With DFT (r2SCAN), we obtain for Ti2AlN [P6_3/mmc, no. 194] (MAX phase, relaxed shear along [2-1-10] on (0001)) a d_min(Ti–Al) at peak stress (neighbor pairs of the unstrained lattice) of 2.72 angstrom, a max. Ti-Al interatomic distance at max. stress (zero-strain neighbor list) of 3.18 angstrom, a d_min(Ti–N) at peak stress (neighbor pairs of the unstrained lattice) of 2.02 angstrom, a max. Ti-N interatomic distance at max. stress (zero-strain neighbor list) of 2.13 angstrom, a smallest aluminum–aluminum separation at maximum stress between atoms that were neighbours at zero strain of 2.95 angstrom and a d_max(Al–Al) at peak stress over the neighbour pairs of the undeformed lattice of 2.98 angstrom.
With collision-limit rate theory on CCSD(T)//ωB97X-D3(BJ), we obtain for the gas-phase formation of CoI(CO)3 and Al(CH2CHCH2)I2 from Co(CH2CHCH2)(CO)3 and AlI3 via ligand exchange (remark: not checked against measurements; no saddle was found, and the real rate may be far lower; a large T1 diagnostic; needs a change of spin, so may be far slower; another path, which needs no crossing of spins, may set the rate) a log10 of the upper limit to the high-pressure rate constant (cm³ molecule⁻¹ s⁻¹) for the triplet pathway at 100 °C of -20.9, a log10 of the upper limit to the high-pressure rate constant (cm³ molecule⁻¹ s⁻¹) for the triplet pathway at 200 °C of -17.9, a log10 of the upper limit to the high-pressure rate constant (cm³ molecule⁻¹ s⁻¹) for the triplet pathway at 300 °C of -15.9 and a log10 of the upper limit to the high-pressure rate constant (cm³ molecule⁻¹ s⁻¹) for the triplet pathway at 400 °C of -14.5.
With r²SCAN+rVV10, we obtain for the ligand transfer O* + WOF4 → O-WOF3* + F*, which hands F to a top Zn atom (originally bonded to 3 O) on unmodified (10-10) surface of B4-type (wurtzite) ZnO (cell area 1.34 nm²) a ΔE_ZPE for the barrier measured from the adsorbed state of -0.02 eV, a zero-point energy correction to the transition-state energy, relative to the separated reactants of 0.00 eV, a zero-point correction to the adsorption energy before reaction of 0.02 eV and a reaction ZPE change, ΔZPE_rxn (product minus separated reactants) of -0.01 eV.
With rev-vdW-DF2//r²SCAN+rVV10, we obtain for the reaction La-O-H* + ZnEt2 → La-O-ZnEt* + C2H6 (next cycle's ligand exchange; following O-H* + LaCp3 → O-La(C5H5)2* + CpH and then O-La(C5H5)2* + H2O → O-La(C5H5)(OH)* + CpH and then O-La(C5H5)(OH)* + H2O → O-La(OH)2* + CpH; the grafted La is bonded to two O and two OH of the surface) on α-cristobalite SiO2(101) with a single-silanol surface concentration of 4.9 × 10¹⁴ cm⁻² (simulation cell of area 1.63 nm²) (remark: not checked against measurements; the starting surface has a lower form) a reaction energy with reactants and products at infinite separation of -2.11 eV, an energy of reaction with all products still adsorbed, relative to the isolated reactants of -2.37 eV and a gaseous product desorption energy of 0.27 eV.
Calculations on interstitial N next to a vacancy of Ta in Ta [Im-3m] with DFT (PBEsol) (remark: not checked against measurements) yield a formation energy relative to the most stable N site of 2.79 eV.
With RPBE//rev-vdW-DF2, we obtain for the surface step BH3* + F* → BH2* + HF* on an Rh(111) slab carrying 11.9 preadsorbed F atoms per nm² (A = 1.01 nm²) (remark: only an estimate, as no saddle converged) an activation barrier with respect to the separately adsorbed reactants of 0.35 eV.
Calculations on the step along [010] on the (100) surface of Co [Fm-3m, no. 225] (9-fold coordinated Co atom (neighbors within 2.94 Å) on the stepped (501) surface with 8.7 Å wide terraces and unreconstructed single-layer steps) with DFT (PBEsol) yield an outward displacement from the bulk position normal to the vicinal surface of 0.02 angstrom, an average bond length change relative to bulk of -0.4 %, a centre of the occupied d band (ε_d − E_F) of -2.09 eV and a magnetic moment on the atom of 1.75 μB.
Calculations on the reactant complex of the gas-phase oxidative addition Ir(Me-amd)(CO)2 + SiH2Cl2 → Ir(Me-amd)(SiH2Cl)Cl(CO)2 (singlet; Me-amd: N,N'-dimethylacetamidinate) with PW6B95-D3(BJ)//ωB97X-D3(BJ) (remark: not checked against measurements) yield a relative enthalpy ΔH at 298 K (isolated reactants taken as zero) of -26.4 kJ/mol.
Calculations on the reaction H2* → 2 H* on Al-terminated Al3Ti(110) precovered with 3.6 N(CH3)2 per nm² (1.4 nm² cell) with rev-vdW-DF2 (remark: this method missed its lab check on clean surfaces' barriers; DFT didn't follow the whole path) yield a barrier height from the adsorbed reactant to the transition state of 0.52 eV, an E_a,rev (from separately adsorbed products) of 1.23 eV and a transition-state energy relative to the gas-phase reactant of 0.44 eV.
With r²SCAN+rVV10, we obtain for the reaction O-AlMe2* + H2O → O-AlMe(OH)* + CH4 (co-reactant's ligand exchange; following O-H* + AlMe3 → O-AlMe2* + CH4; the grafted Al is bonded to one O and one OH of the surface) on non-crystalline HfO2 with 6.7 surface OH per nm² (surface supercell of 1.19 nm²) (remark: one patch of a glass that a learned potential made; other bonds change too) an Al-O internuclear distance across the new bond in the optimized product structure of 1.78 angstrom and a H-O internuclear distance across the new bond in the optimized product structure of 0.96 angstrom.
With optB86b-vdW on r²SCAN geometries, we obtain for aluminum-site bismuth in IrAl [Pm-3m, no. 221] (remark: not checked against measurements) a Bi impurity formation energy, referenced to bulk Bi and bulk Al of 6.26 eV.
With hybrid DFT (HSE06), we obtain for C on N's site next to Si on B's site in h-BN [P63/mmc] (at the measured lattice, charge +1, spin 1/2, about Cs symmetry, nucleus: C with 2 B at 1.51 Å and 1 Si at 1.74 Å, part of the defect and with the most spin) a ¹³C hyperfine tensor eigenvalue with the smallest absolute value of -19.3 MHz, an A(¹³C) principal value (second largest in magnitude) of -20.0 MHz, a largest-magnitude principal component of the carbon-13 HFC tensor of 159 MHz and a core polarisation term of the ¹³C isotropic HFCC of -67.0 MHz.
With DFT-LDA, we obtain for polar orthorhombic (Pca21) Hf0.5Zr0.5O2 with Sc on 6.25% of the cation sites and Cl on 3.12% of the anion sites (stress-free, one quasi-random Hf15Zr15Sc2O62Cl2 cell, uniform polarization reversal with the polar and spacer layers swapping roles) (remark: not checked against measurements) an energy offset of the reversed-polarization state from the starting state, without dopant migration of 66.0 meV per formula unit and a P_s along c (ΔP/2) of 52.1 μC/cm2.
With G0W0@ωB97X-D3(BJ)//ωB97X-D3(BJ), we obtain for gaseous Si(NMe2)3 (name: tris(dimethylamido)silicon) (remark: not checked against measurements) a binding energy of occupied level 7 counted down from the HOMO, degenerate levels counted once of 13.0 eV, a binding energy of occupied level 8 counted down from the HOMO, degenerate levels counted once of 13.7 eV, a binding energy of occupied level 9 counted down from the HOMO, degenerate levels counted once of 13.8 eV, a binding energy of occupied level 10 counted down from the HOMO, degenerate levels counted once of 15.0 eV, a binding energy of occupied level 11 counted down from the HOMO, degenerate levels counted once of 15.4 eV and a binding energy of occupied level 12 counted down from the HOMO, degenerate levels counted once of 16.1 eV.
Calculations on iodine diffusing interstitially in Pt [Fm-3m, no. 225] (path involves Pt kick-out, forming I_Pt) with PBEsol + harmonic transition-state theory on rescaled r²SCAN geometries and vibrations (remark: not checked against measurements; run without spin, though r2SCAN would give the crystal moments; the small cell strains the interstitial, raising its energy; the small cell strains the saddle, raising its energy; one saddle of the network is mostly a move of host atoms, with an assumed prefactor; most of the impurity would be trapped at vacancies, so a measured diffusivity would be lower) yield a common logarithm of the diffusion constant in m² s⁻¹ at 100 °C of -14.6, a common logarithm of the diffusion constant in m² s⁻¹ at 400 °C of -10.8, a common logarithm of the diffusion constant in m² s⁻¹ at 800 °C of -9.2, a diffusion E_a (local Arrhenius slope, 400 °C) of 0.62 eV and a log10 of the diffusion pre-exponential factor D_0 (m²/s) at 400 °C of -6.2.
Calculations on lanthanum-site zirconium next to an oxygen monovacancy in hexagonal La2O3 (charge 0, spin 1/2, on the O site with 4 La at a mean 2.39 Å, about Cs symmetry, nucleus: La with 7 O at 2.37 to 2.88 Å, 3.62 Å from the atom with the most spin, mean of 2 alike) with hybrid DFT (HSE06) (remark: hardly checked against measurements for such a metal; this charge is never the stable one; the orbital term is left out, and may be large; the isotropic part lacks core polarization) yield an A_iso(¹³⁹La) of -14.1 MHz and a lanthanum-139 axial hyperfine parameter b (with A∥ = a + 2b) of 2.36 MHz.
With B2GP-PLYP-D3(BJ)//ωB97X-D3(BJ), we obtain for the gas-phase dissociative electron attachment e⁻ + As(NH2)(OtBu)2 → As(OtBu)2 + NH2⁻ (remark: not checked against measurements) a 0 K thermochemical limit for the reaction of 2.39 eV.
Calculations on single hydrogen atom at an oxygen vacancy site in amorphous In-Sn-Zn oxide, cation ratio In:Sn:Zn = 4:1:1 (site average) with DFT (r2SCAN) (remark: a learned potential made the glass; not checked against measurements; in r2SCAN it would probably ionise first at some sites) yield a lowest barrier for a single H hop between metal atoms, charge state +1 of 1.49 eV and a lowest single-hop barrier from metal-bound H to hydroxyl, charge state +1 of 0.93 eV.
Calculations on Sb on Si's site near the interface of SiO2 on Si(001) (model 3) (z = 1.2 Å into a-SiO2 (z = 0 at interface 2), bonding neighbors: 4 O) with DFT (r2SCAN) (remark: one site in one model; includes a wider rearrangement of the stack; not converged with the cell's size; the same calculation in HSE06 missed its lab check) yield a thermodynamic transition level ε(+1/0) relative to the Si valence band maximum of 0.20 eV and a thermodynamic transition level ε(0/-1) relative to the Si valence band maximum of 0.53 eV.
With hybrid DFT (HSE06), we obtain for gallium-site lithium next to gallium-site scandium in GaN (charge -1, spin 1/2, about C1 symmetry, nucleus: Ga with 4 N at 1.93 to 1.95 Å, 1.94 Å from the atom with the most spin, the lower in isotropic coupling's size of 2 such) a ⁶⁹Ga nuclear quadrupole coupling eQV_zz/h of 13.7 MHz, an EFG asymmetry parameter η of 0.24, a N↑ − N↓ in the atom's Voronoi cell of -0.006 electrons, a l = 0 projected spin population in the atom's PAW sphere of -0.006 electrons, a p contribution to the site's PAW-sphere spin magnetisation of -0.011 electrons and a d-projected spin magnetization within the atom's PAW sphere of 0.009 electrons.
With r²SCAN+rVV10//rev-vdW-DF2, we obtain for Si2H6* → SiH3SiH2* + H* over Ni/Si-terminated NiSi(111) carrying 1.9 dmap/nm² (1.54 nm² cell, dmap: 1-dimethylamino-2-propoxide) (remark: the same calculation in rev-vdW-DF2 missed its lab check on clean surfaces' barriers; an adsorbed state may be short-lived; the layer has a lower arrangement that the search missed; the surface itself rearranges) a barrier height from the adsorbed reactant to the transition state of 0.03 eV.
Calculations on the gas-phase protolysis Rh(C2H4)2Cp + HBr → Rh(C2H4)2Br + CpH with r²SCAN-D4//ωB97X-D3(BJ) (remark: the same calculation in ωB97M-V missed its lab check on transition metals' reaction enthalpies) yield a ΔH_rxn at 298 K of 72.0 kJ/mol.
Calculations on an excess carbon atom in a-Ir45Ta55 (one cell, ground-state site, nearest neighbors Ta at 2.11, 2.14, 2.19, 2.22, 2.34 and 2.42 Å, without ZPE correction) with PBEsol on rescaled r²SCAN geometries (remark: not checked against measurements; a learned potential made the glass) yield an E_sol per atom at the most stable site, diamond reference of -1.59 eV.
With rev-vdW-DF2, we obtain for Cu(acac)2 adsorbed on Al/Cu-terminated η2-CuAl(001) (axes b < c < a) (acac: acetylacetonate) a change in zero-point energy upon adsorption of -0.05 eV, a q_ads (Bader) of -1.90 e, a change in work function due to adsorption of one adsorbate per 1.48 nm² of -0.83 eV and a highest adsorbate normal-mode frequency (harmonic approximation) of 3103 cm-1.